Ba3SrW2O6F8 (No. 1) by r2SCAN => formation energy from the elements -3.46 eV atom⁻¹
CaSiCl6 (No. 148) by r2SCAN => formation energy from the elements -1.68 eV atom⁻¹
Co3Al2 (P4/mmm), +1.5% biaxial strain in the (001) plane by SevenNet-0 (machine-learned potential) => volume 11.7 Å³/atom
HfSn3S6Se2 (P3m1), +3% biaxial strain in the (10-10) plane by rev-vdW-DF2 => energy difference ΔE with respect to the unstrained lattice 9.156 meV atom⁻¹, mean in-plane stress σ∥ (positive = tensile) 2.015 GPa
Pt2Ag3 (I4/mmm), on the lattice of Pt2Pd3 by OFR2 => computed bandgap 0.00 eV
WMo5N3 (P3m1), +2% biaxial strain in the (0001) plane by OFR2 => DOS within ~0.2 eV of EF 0.605 states/eV per atom
MgScTa (I4mm) by LDA => volume 19.6 Å³/atom
Nb6CoRh (No. 115) by r2SCAN (remark: doubtful: it includes the strain energy of another functional's geometry) => formation energy from the elements -0.16 eV atom⁻¹